DFT results

According to DFT (PBEsol), polar orthorhombic (Pca21) HfO2 with Ba on 6.25% of the cation sites and Nb on 12.5% of the cation sites (stress-free, one quasi-random Hf26Nb4Ba2O64 cell) (remark: not checked against measurements) has an a-axis lattice constant of 5.266 Å, a unit-cell edge b of 5.060 Å and a c lattice parameter of 5.068 Å.
According to DFT (PBEsol), rock-salt Al0.75Sc0.25N co-doped with 4.17 at.% Mg and 4.17 at.% Hf (cation basis) (fully relaxed Al32Sc12Hf2Mg2N48 supercell, one special quasi-random structure) (remark: not checked against measurements) has an a-axis lattice constant of 4.208 Å.
According to r2SCAN+rVV10, rock-salt ZnS doped with 25 at.% Ca (cation basis) (fully relaxed Zn36Ca12S48 supercell, one special quasi-random structure) (remark: not checked against measurements) has an a-axis lattice constant of 5.305 Å.
At the r2SCAN+rVV10 level, Pca2₁ Hf0.5Zr0.5O2 with Ge on 3.12% and Ce on 3.12% of the cation sites (fully relaxed Hf15Zr15GeCeO64 supercell, one special quasi-random structure) (remark: not checked against measurements) shows an a-axis lattice constant of 5.268 Å, a unit-cell edge b of 5.042 Å and a c lattice parameter of 5.072 Å.
At the DFT (LDA) level, rock-salt Al0.75Sc0.25N co-doped with 4.17 at.% Zn and 4.17 at.% Zr (cation basis) (fully relaxed Al32Sc12Zr2Zn2N48 supercell, one special quasi-random structure) (remark: not checked against measurements) shows an a-axis lattice constant of 4.176 Å.
According to r2SCAN+rVV10, sphalerite-structure AlN:(Ca,Ge) with 4.17 at.% Ca and 4.17 at.% Ge relative to all cations (fully relaxed Al44Ca2Ge2N48 supercell, one special quasi-random structure) (remark: not checked against measurements) has an a-axis lattice constant of 4.403 Å.
According to DFT (PBEsol), rock-salt ZnO co-doped with 16.7 at.% Na and 16.7 at.% Ga (cation basis) (fully relaxed Zn32Na8Ga8O48 supercell, one special quasi-random structure) (remark: not checked against measurements) has an a-axis lattice constant of 4.291 Å.
According to r2SCAN+rVV10, (Zn, Hf) co-doped layered hexagonal Al0.75Sc0.25N with 4.17% Zn and 4.17% Hf on the cation sites, layers held flat (fully relaxed Al32Sc12Hf2Zn2N48 supercell, one special quasi-random structure) (remark: not checked against measurements) has an a-axis lattice constant of 3.419 Å and a c lattice parameter of 4.295 Å.
According to DFT (PBEsol), w-ZnS:Cd with Cd at 33.3% of cation sites (fully relaxed Zn32Cd16S48 supercell, one special quasi-random structure) (remark: not checked against measurements) has an a-axis lattice constant of 3.892 Å and a c lattice parameter of 6.373 Å.
According to r2SCAN+rVV10, sphalerite-structure Al0.67Sc0.33N:(Zn,Hf) with 8.33 at.% Zn and 8.33 at.% Hf relative to all cations (fully relaxed Al24Sc16Hf4Zn4N48 supercell, one special quasi-random structure) (remark: not checked against measurements) has an a-axis lattice constant of 4.596 Å.
According to r2SCAN+rVV10, sphalerite-structure GaN:(Zn,Ge) with 8.33 at.% Zn and 8.33 at.% Ge relative to all cations (fully relaxed Ga40Zn4Ge4N48 supercell, one special quasi-random structure) (remark: not checked against measurements) has an a-axis lattice constant of 4.491 Å.
According to DFT (LDA), rock salt Zn0.67Mg0.33O with Ti on 4.17% of the cation sites and compensating vacancies on 4.17% of the cation sites (stress-free, one quasi-random Zn28Mg16Ti2O48 cell) (remark: not checked against measurements) has an a-axis lattice constant of 4.194 Å.